Calculated properties

When a Ga-for-Sn substitution (GaSn) (site 1 of 2) in AuIn3Ni6Sn2 (Pmm2, #25) (site fraction 1/4) is calculated with GGA-PBEsol, the substitution energy is 0.00 eV.

We ran PET-MAD-S 1.6 (machine-learned potential) on a Ga-for-Sb substitution (GaSb) in La2Sb2Y (P4/mbm, #127) (site fraction 1/16) and found that its substitution energy is 1.61 eV.